crystal  case  method  remark  result
amorphous-phase SiO2  reaction Si-O + NH3 → Si-NH2 + H-O of one molecule with one Si-O bond, molecule alongside, prior to cleavage of one 1.63 Å bond chosen for its low-lying saddle point, between the attacked Si (bonded to 4 O) and the leaving O (bonded to 2 Si, angle at O 143°)  r²SCAN+rVV10  a learned potential made the glass; other bonds change too  interatomic distance from the attacked Si center to the leaving-group O 1.63 Å; Si–N distance (attacked atom to the molecule's N) 4.97 Å; r(N_mol···H_transferred) 1.02 Å; separation between the departing oxygen and the hydrogen being transferred 3.47 Å
OSG network (SiCOH) of composition Si27C18O45H54 with 1.5 silicon atoms per CH3 group  reaction Si-O + HCl → Si-Cl + H-O of one molecule with one Si-O bond, in the cleavage product of one 1.63 Å bond selected for a low saddle-point energy, between the attacked Si (bonded to 3 O, 1 C) and the leaving O (bonded to 2 Si, bond angle 140°)  r²SCAN+rVV10  the glass is a bond-switching model  interatomic distance from the attacked Si center to the leaving-group O 4.06 Å; Si–Cl distance (attacked atom to the molecule's Cl) 2.05 Å; r(Cl_mol···H_transferred) 2.88 Å; separation between the departing oxygen and the hydrogen being transferred 0.97 Å
carbon-doped oxide (SiCOH) with one CH3 per Si (amorphous Si22C22O33H66 model)  reaction Si-O + HCl → Si-Cl + H-O of one molecule with one Si-O bond, after reaction at a typical Si–O bond with length 1.63 Å and Si–O–Si angle 133°, attacked Si initially having 3 O and 1 C neighbors, leaving O having 2 Si  r²SCAN+rVV10  the glass is a bond-switching model  interatomic distance from the attacked Si center to the leaving-group O 3.33 Å; Si–Cl distance (attacked atom to the molecule's Cl) 2.04 Å; r(Cl_mol···H_transferred) 3.25 Å; separation between the departing oxygen and the hydrogen being transferred 0.97 Å
amorphous-phase Al2SiO5  reaction Si-O + HF → Si-F + H-O of one molecule with one Si-O bond, at one 1.57 Å bond picked for a low transition state, with the attacked Si bonded to 4 O, and the leaving O to 1 Si and 1 Al at an angle of 121° to the bond, with the molecule beside it, before it reacts  r²SCAN+rVV10  a learned potential made the glass; other bonds change too  interatomic distance from the attacked Si center to the leaving-group O 1.61 Å; Si–F distance (attacked atom to the molecule's F) 2.77 Å; r(F_mol···H_transferred) 1.00 Å; separation between the departing oxygen and the hydrogen being transferred 1.45 Å
amorphous organosilica (SiCOH) with a quarter of its siloxane linkages replaced by Si-CH2-Si (represented by Si32C16O48H32)  reaction Si-O + HCl → Si-Cl + H-O of one molecule with one Si-O bond, one representative Si–O–Si bridge (angle 140°, bond to be broken 1.63 Å), attacked Si linked to 3 O and 1 C, leaving O to 2 Si, molecule alongside but not yet reacted  r²SCAN+rVV10  the glass is a bond-switching model  interatomic distance from the attacked Si center to the leaving-group O 1.63 Å; Si–Cl distance (attacked atom to the molecule's Cl) 5.63 Å; r(Cl_mol···H_transferred) 1.30 Å; separation between the departing oxygen and the hydrogen being transferred 5.08 Å
carbon-doped oxide (SiCOH) with one CH3 for every three Si (amorphous Si30C10O55H30 model)  reaction Si-O + NH3 → Si-NH2 + H-O of one molecule with one Si-O bond, before reaction, molecule next to a 1.61 Å scissile bond chosen as representative, where the attacked silicon has 4 O ligands and the leaving oxygen binds 2 Si at 132° to the bond  r²SCAN+rVV10  the glass is a bond-switching model  interatomic distance from the attacked Si center to the leaving-group O 1.61 Å; Si–N distance (attacked atom to the molecule's N) 4.03 Å; r(N_mol···H_transferred) 1.02 Å; separation between the departing oxygen and the hydrogen being transferred 3.18 Å